Computed values

compound, symmetry, theory, result
Ca2NbPt3Ge4, "P-4m2, no. 115", r²SCAN, "abs. cross section per particle volume (small sphere in water, 400–700 nm) 20 μm²/μm³; abs. cross section per particle volume (small sphere in water, 700–1350 nm) 5.6 μm²/μm³"
Y4C2TeS, "P-6m2, no. 187", r²SCAN, S quadrupolar coupling constant C_Q (absolute value) 1.68 MHz; position of the highest-frequency peak in the sulfur NQR spectrum 0.842 MHz